## zinc-blende BP, aluminum interstitial, net charge: +2, unpaired electrons: 1
HSE06 results
remark: from a small supercell, whose images affect the defect strongly; the force constants are rough
on-site IFC of Al (isotropic): 19.6 eV/Å²